Calculated properties

Q: What does vdW-DF3-opt1 give for a (110)-oriented surface of NaBa$_{2}$O$_{6}$I (Fm$\bar{3}$m) (11.7 Å slab)?
A: The electron affinity χ is 3.36 eV.

Task: estimate the DFT-LDA result for an atomically thin sheet of TiSn$_{3}$S$_{3}$Se$_{5}$ (Pm) (thickness of 2 layers) (remark: doubtful).
Answer: electron affinity χ 6.11 eV

Task: estimate the rev-vdW-DF2 result for an atomically thin sheet of CrClBr$_{2}$ (C2/m) (thickness of 2 layers).
Answer: electron affinity χ 4.96 eV

Q: What does r2SCAN meta-GGA give for a (001)-oriented surface of Sb$_{2}$O$_{3}$ (Pccn) (5.4 Å slab)?
A: The electron affinity χ is 5.26 eV.

Task: estimate the r²SCAN+D4 result for the (100) surface of K4OBr2 (I4/mmm) (7.7 Å film).
Answer: electron affinity χ 1.34 eV

Task: estimate the rev-vdW-DF2 result for a (001)-oriented surface of IrPTe (Pbca) (18.3 Å slab).
Answer: electron affinity χ 4.58 eV

Task: estimate the r2SCAN meta-GGA result for the neutral Zr vacancy (VZr) in a sheet of ZrI$_{2}$ (36-site supercell).
Answer: electron affinity χ 3.81 eV

Task: estimate the rSCAN result for a (010)-oriented surface of Si$_{2}$GeN$_{4}$ (P2$_{1}$/m) (4.4 Å slab).
Answer: electron affinity χ 5.24 eV

Q: What does r²SCAN+D3(BJ) give for a sheet of ScSb3Se4Te2 (Pm) (1 layer) (remark: doubtful)?
A: The electron affinity χ is 3.67 eV.

Task: estimate the r²SCAN+D4 result for a (110)-oriented surface of LiPF$_{6}$ (Fm$\bar{3}$m) (12.9 Å slab).
Answer: electron affinity χ 1.47 eV

Task: estimate the DFT (PBEsol) result for a (101)-oriented surface of CaBi$_{2}$F$_{8}$ (I4/mmm) (10.0 Å slab).
Answer: electron affinity χ 3.63 eV

Task: estimate the r²SCAN+SOC result for a (100)-oriented surface of Rh$_{2}$O$_{3}$(II) (10.8 Å slab).
Answer: electron affinity χ 3.94 eV

Q: What does HSE06 hybrid DFT give for a (11$\bar{2}$0)-oriented surface of MgCd$_{4}$S$_{5}$ (R3m) (8.2 Å slab)?
A: The electron affinity χ is 3.78 eV.

Q: What does MS1 give for the (010) surface of Cs2CaCd2S4 (C2/m) (6.3 Å film) (remark: doubtful: the cell's symmetry or starting geometry may have kept it from a lower structure)?
A: The electron affinity χ is 2.20 eV.

Q: What does HISS+SOC give for a (010)-oriented surface of BaMgF$_{4}$ (Cmcm) (7.2 Å slab)?
A: The electron affinity χ is 0.95 eV.

Q: What does HSEsol give for a (010)-oriented surface of BaMg$_{2}$S$_{3}$ (Immm) (12.9 Å slab)?
A: The electron affinity χ is 2.69 eV.